Computed values

* Ba2Ag6SnPb (Amm2): r²SCAN (remark: doubtful: the cell and its end members may not have kept one structure) energy of mixing from BaAg3Sn and BaAg3Pb in the I4mm structure -0.780 meV/atom